Calculated properties

crystal; symmetry; theory; result
monoclinic HfS₆Te₂; No. 12; r²SCAN+rVV10; "V_zz(Hf) -6.89 ×10²¹ V/m²; asymmetry parameter of the electric field gradient at Hf 0.63; unsigned quadrupole coupling constant (QCC) of Hf 562 MHz; highest NQR transition frequency for Hf 115 MHz; V_zz(Te) 3.42 ×10²¹ V/m²; asymmetry parameter of the electric field gradient at Te 0.05"
monoclinic Ga₂Rh₃Sc₂; No. 12; r2SCAN; "V_zz(Sc) 3.37 ×10²¹ V/m²; asymmetry parameter of the electric field gradient at Sc 0.08; unsigned quadrupole coupling constant (QCC) of Sc 17.9 MHz; highest NQR transition frequency for Sc 3.84 MHz; V_zz(Ga) -8.43 ×10²¹ V/m²; asymmetry parameter of the electric field gradient at Ga 0.07"
orthorhombic Cu₂Hf₃Ni; No. 65; r2SCAN; "V_zz(Ni) -1.16 ×10²¹ V/m²; asymmetry parameter of the electric field gradient at Ni 0.28; unsigned quadrupole coupling constant (QCC) of Ni 4.53 MHz; highest NQR transition frequency for Ni 2.30 MHz; V_zz(Cu) 0.26 ×10²¹ V/m²; asymmetry parameter of the electric field gradient at Cu 0.67"
Ba3Cr2SbO9; Ama2; r²SCAN+U; "V_zz(Cr) -4.86 ×10²¹ V/m²; asymmetry parameter of the electric field gradient at Cr 0.25; unsigned quadrupole coupling constant (QCC) of Cr 17.6 MHz; highest NQR transition frequency for Cr 8.91 MHz; V_zz(Sb) -1.33 ×10²¹ V/m²; asymmetry parameter of the electric field gradient at Sb 0.78"